Calculated properties

monoclinic Sb2As2Se5I2 in C2, No. 5 by HSE => calculated bandgap 1.46 eV
orthorhombic LiClO4 in Pna21, No. 33 by r²SCAN => formation energy ΔEcp relative to the most competing phases 62 meV atom⁻¹
triclinic Na2S2O7 in P-1, No. 2 by HSE => calculated direct band gap 7.50 eV
trigonal Mg6CoGe2H6 in P-3m1, No. 164 by r²SCAN => mean atomic volume 12.8 Å³/atom